First-principles data

TaB2 (P6/mmm), added Li atom, having taken the site of one B, which it pushed off; DFT (r2SCAN); magnetic moment of Li 0 μB; relaxation volume 15.2 Å³; shortest Li-B distance 1.93 Å
MgO (Fm-3m), Pd incorporated on the Mg sublattice (Pd_Mg), neutral, 2 unpaired electrons; HSE06 (partly with r2SCAN force constants) + T-matrix and Boltzmann transport (remark: the same calculation in r2SCAN missed its lab check; leaves out scattering by the defect's spin or reorientation); threshold defect concentration (lowering the lattice thermal conductivity at 300 K by 10%) 2.7e+19 cm⁻³; threshold defect concentration (lowering the lattice thermal conductivity at 300 K by 50%) 4.9e+20 cm⁻³
titanium on the silicon site near the Si4O5N2/silicon(001) interface, 1.5 Å into the amorphous Si4O5N2 from interface 2, at a site bonded to 1 N + 3 O; TASK (remark: one site in one model; shallow levels aren't counted); stable charge across the gap of Si 0.00 e
Mg and Ti co-doped wurtzite GaN (16.7% and 16.7% of cation sites, respectively), (0001) film at +2% biaxial strain, one quasi-random Ga32Mg8Ti8N48 cell, single domain; DFT-LDA (remark: not checked against measurements); elastic constant C11 280 GPa; elastic constant C12 115 GPa; elastic constant C13 108 GPa; elastic constant C33 243 GPa; elastic constant C44 84 GPa
diamond-cubic Ge (Fd-3m), substitutional Re dopant (Re_Ge), in its lowest form at each charge; hybrid DFT (HSE06) (remark: a charge isn't stable at this strain); change in formation energy at +2% biaxial strain in the (001) plane in the most favourable orientation (charge 0) -27 meV
monoclinic O2Zr, N incorporated on the O sublattice next to Mg incorporated on the Zr sublattice (N_O–Mg_Zr), charge 0, spin 1/2, on the O site with 3 Zr at a mean 2.09 Å, about C1 symmetry, nucleus: O with 3 Zr at 2.15 to 2.22 Å and 1 Mg at 2.28 Å, 2.68 Å from the atom with the most spin; DD-PBE0 on HSE06 geometries (remark: the sign means little, as η is near 1); quadrupole coupling eQVzz/h of ¹⁷O 0.85 MHz
gaseous GeH3(NMe2), name: (dimethylamino)germane; binary-encounter-Bethe (BEB) theory on Hartree-Fock orbitals with an ωB97M-V threshold (remark: this method missed its lab check); peak total electron-impact ionization cross section 12.3 Å²
reaction ZrCp2Cl* + Al(CH3)3Cl* → Zr(CH3)Cp2Cl* + Al(CH3)2Cl* on Al-terminated D023-ZrAl3(110); harmonic transition-state theory on r2SCAN+rVV10//rev-vdW-DF2 (remark: the same calculation in rev-vdW-DF2 missed its lab check on barriers; a lower minimum lies just before the saddle; only an estimate, as no saddle converged); log10 of the forward rate constant in s⁻¹ (200 °C, per site at unit coverages) 0.1; log10 of the forward rate constant in s⁻¹ (300 °C, per site at unit coverages) 2.3; log10 of the forward rate constant in s⁻¹ (400 °C, per site at unit coverages) 3.8
substitutional Ir at the Si site 1.4 Å below the Si-terminated (011) surface of MnP-type RhSi, axes b < a < c; RPBE on rescaled rev-vdW-DF2 geometries (remark: the same calculation in rev-vdW-DF2 missed its lab check on pure metals); substitution energy (Ir taken from solid Ir, Si returned to solid Si) 3.01 eV; segregation energy (from the like site 4.2 Å deep, negative if this site is favored) -0.58 eV
(0001)-oriented beta-Si3N4 with surface concentrations of 6.0 NH2/nm2 and 6.0 NH/nm2, reaction Al-N-H* + AlCl3 → Al-N-AlCl2* + HCl (next cycle's ligand exchange; following N-H* + AlMe3 → N-AlMe2* + CH4 and then N-AlMe2* + NH3 → N-AlMe(NH2)* + CH4 and then N-AlMe(NH2)* + NH3 → N-Al(NH2)2* + CH4; the grafted Al is bonded to one N and two NH2 of the surface), 1.50 nm² cell; rev-vdW-DF2//r2SCAN+rVV10 (remark: not checked against measurements); adsorption energy before reaction (negative if bound) -2.59 eV; reaction energy (from the separated reactants to the separated products) -0.92 eV; reaction energy (from the separated reactants to the adsorbed products, before desorption) -1.80 eV; desorption energy of the gaseous product 0.88 eV
Si-I, substitutional S dopant next to a substitutional Pt dopant (S_Si–Pt_Si), net spin 0 μB at charge +2 and 1 μB at charge +1; HISS (remark: this method missed its lab check); transition level above valence band (+2/+1) 0.40 eV; transition level below conduction band (+2/+1) 1.02 eV
AlH2Cp adsorbed on Al-terminated NiAl(100); optB88-vdW//rev-vdW-DF2 (remark: the same calculation in rev-vdW-DF2 missed its lab check on binding energies; an adsorbate's ring lies on the surface, and has nearly left its metal); harmonic free energy of adsorption at 10 Pa (200 °C) -1.93 eV; harmonic free energy of adsorption at 10 Pa (300 °C) -1.61 eV; harmonic free energy of adsorption at 10 Pa (400 °C) -1.28 eV
Mo (Im-3m), cleavage through a sheet of Se on Mo sites in the (100) plane, 2.52 Se per nm² or 1 per 4 primitive cells of the plane, neutral cell, cut between atomic planes 1.58 Å apart; DFT (r2SCAN) (remark: r2SCAN probably overstates the clean faces' magnetism); traction (at a rigid opening of 0.25 Å) 27.5 GPa; traction (at a rigid opening of 0.45 Å) 34.6 GPa; traction (at a rigid opening of 0.58 Å) 35.5 GPa; traction (at a rigid opening of 0.65 Å) 35.3 GPa; traction (at a rigid opening of 0.9 Å) 32.0 GPa; traction (at a rigid opening of 1.4 Å) 22.6 GPa
amorphous In-Zn-O with In:Zn = 2:1, O atom (bonded to 3 In and 1 Zn; 3.72 Å from the defect) at interstitial H (charge -1; as a hydroxyl; nearest metals In at 2.4 Å, In at 2.5 Å, Zn at 2.6 Å, In at 2.7 Å and In at 2.8 Å); DFT (r2SCAN) (remark: such values missed their lab check; a learned potential made the glass; it may ionize in a larger cell; metals trap two of the electrons, and in HSE06 such forms are almost never as stable as charge +1; includes a lasting rearrangement of the glass); quadrupole coupling C_Q of ¹⁷O 2.76 MHz; field-gradient asymmetry η 0.50
clean AlN(10-10), band of the symmetric N-C stretch of CH3 bonded to N (the lower in wavenumber of 2 such; one mode per cell) at the reacting site after the step Hf(NMe2)4 → Hf(NMe2)3* + NMe2*, 0.9 nm² cell; DFT (PBEsol) (remark: the product may have lower forms); mean length of the stretching bonds 1.471 Å
the aqueous cleavage of the Si-O bond of SiH(OH)2-OSiH3 (a cluster model of hydrogen silsesquioxane) by HF with H3O⁺, 3 further explicit waters, etchant at 1 mol/L, its parts already together, associative path; ωB97M-V/C-PCM//B3LYP-D4 (remark: this method missed its lab check); Gibbs energy of the reactant complex relative to the separated reactants (25 °C) 24.8 kJ/mol